Simulation summary

Within PBEsol, SmTeF in P4/nmm, No. 129 is found to have a theoretical density of 7.726 g/cm3, an average nearest-neighbor distance of 2.737 Å, a lattice parameter along the a axis of 4.097 Å, a c-axis length of 7.605 Å and a Te-site bond length averaged over the 13 nearest neighbours of 3.396 Å.

Cr3Ni in Pm-3n, No. 223 (-1% (001) biaxial strain) was studied in r²SCAN, where its theoretical density equals 8.214 g/cm3, its average nearest-neighbor distance equals 2.269 Å, its minimum distance from Ni to its nearest neighbors equals 2.465 Å, its longest Ni–neighbour distance in the first coordination sphere equals 2.491 Å and its (001) out-of-plane strain equals 0.671 %.

Within r²SCAN, Ca2Ni3CuSnSi in P3m1 is found to have a theoretical density of 5.216 g/cm3, an average nearest-neighbor distance of 2.526 Å, a lattice parameter along the a axis of 4.173 Å, a c-axis length of 9.848 Å and a Sn-site bond length averaged over the 6 nearest neighbours of 2.445 Å.

Within r²SCAN, TiCoAl2 in P4/mmm, No. 123 is found to have a theoretical density of 4.908 g/cm3, an average nearest-neighbor distance of 2.538 Å, a lattice parameter along the a axis of 2.811 Å, a c-axis length of 6.886 Å and a Co-site bond length averaged over the 12 nearest neighbours of 2.568 Å.

Ge3SSe5 in P31m, No. 157 was studied in r²SCAN+D3(BJ), where its theoretical density equals 5.326 g/cm3, its average nearest-neighbor distance equals 2.492 Å, its lattice parameter along the a axis equals 6.172 Å, its c-axis length equals 6.095 Å and its Ge-site bond length averaged over the 6 nearest neighbours equals 2.529 Å.

Within r²SCAN, Ag4Mg5Al in P4/mmm is found to have a theoretical density of 5.300 g/cm3, an average nearest-neighbor distance of 2.856 Å, a lattice parameter along the a axis of 3.244 Å, a c-axis length of 17.27 Å and a Mg-site bond length averaged over the 12 nearest neighbours of 2.996 Å.

Ba4CuAgSi6 in Fmm2, No. 42 was studied in PBEsol, where its theoretical density equals 4.926 g/cm3, its average nearest-neighbor distance equals 2.734 Å, its lattice parameter along the a axis equals 8.412 Å, its b-axis length equals 9.815 Å, its c-axis length equals 14.52 Å and its Ag-site bond length averaged over the 3 nearest neighbours equals 2.502 Å.

Within HSE06, AgCd2SbSe4 in Cm is found to have a theoretical density of 5.544 g/cm3, an average nearest-neighbor distance of 2.633 Å, a lattice parameter along the a axis of 15.53 Å, a b-axis length of 4.355 Å, a c-axis length of 7.214 Å and a β angle of the conventional unit cell of 108.9 degrees.

Within PBEsol, U3Os2NiAl3 in P-62m is found to have a theoretical density of 12.98 g/cm3, an average nearest-neighbor distance of 2.660 Å, a lattice parameter along the a axis of 6.833 Å, a c-axis length of 3.904 Å and an Os-site bond length averaged over the 9 nearest neighbours of 2.784 Å.

Pt4In3Ge in I4/mmm, No. 139 was studied in PBEsol, where its theoretical density equals 14.55 g/cm3, its average nearest-neighbor distance equals 2.792 Å, its lattice parameter along the a axis equals 4.622 Å, its c-axis length equals 12.79 Å and its Ge-site bond length averaged over the 8 nearest neighbours equals 2.782 Å.

VP2O6F2 in P-3, No. 147 was studied in r²SCAN+D3(BJ), where its theoretical density equals 3.004 g/cm3, its average nearest-neighbor distance equals 1.551 Å, its lattice parameter along the a axis equals 4.979 Å, its c-axis length equals 6.357 Å and its V-site bond length averaged over the 6 nearest neighbours equals 1.906 Å.

CsRbAgBi in Ama2, No. 40 was studied in HSE06, where its theoretical density equals 5.152 g/cm3, its average nearest-neighbor distance equals 3.345 Å, its lattice parameter along the a axis equals 6.883 Å, its b-axis length equals 8.678 Å, its c-axis length equals 11.55 Å and its minimum distance from Bi to any other atom equals 2.792 Å.